Calculated properties

rev-vdW-DF2//r2SCAN+rVV10 gives Hf(NEt2)4 adsorbed on hydroxylated monoclinic HfO2(-111), with 2.3 terminal OH and 2.3 bridging OH per nm² (coverage 0.57 per nm², intact) (remark: not checked against measurements; at best metastable, as a reacted form is lower in r2SCAN+rVV10) an E_ad (negative values indicate attraction to the surface) of -1.23 eV.